With DFT-r2SCAN, we obtain for Ag5Sc4Tm in P4/mmm (spin-orbit: if heavy) a phonon-limited resistivity at 300 K along the most conductive direction (r2SCAN, with any spin-orbit correction) of 21.12 uOhm cm, a resistivity anisotropy ρ_max/ρ_min (r2SCAN, with any spin-orbit correction) of 1.19, a r2SCAN Ziman electron-phonon resistivity at 77 K, SOC-corrected where applicable of 4.62 uOhm cm, a phonon-limited TCR at 300 K of 0.346 % per K, a r2SCAN Drude scattering time τ of electrons at 300 K, including any SOC correction of 8.9 fs and a ħω_p (r2SCAN, incl. any SOC correction) of 4.97 eV.

Calculations on an AsInTe(001) slab in Pnma with r2SCAN+rVV10 yield an ionization potential of 5.26 eV.

Calculations on CaHfIr in P4/nmm with DFT-r2SCAN yield a TD-DFT optical penetration depth δ_p at λ = 30.4 nm of 9.5 nm, a TD-DFT optical penetration depth δ_p at λ = 58.4 nm of 18.1 nm, a TDDFT reflectance at 30.4 nm of 2.4 % and a TDDFT reflectance at 58.4 nm of 2.4 %.

Calculations on P3Pd2Sr3 in Cmcm with DFT-r2SCAN yield a ratio of the second-largest to the largest principal plasma energy of 0.52, a solar absorptance of a flat surface of 64 %, a daylight transmittance at a film thickness of 10 nm of 43 %, a plasmonic FOM (−Re ε/Im ε) at 633 nm of 0.00, an optical reflectivity at a wavelength of 633 nm of 34 % and a reflectance contrast between polarisations at 633 nm of 4 points.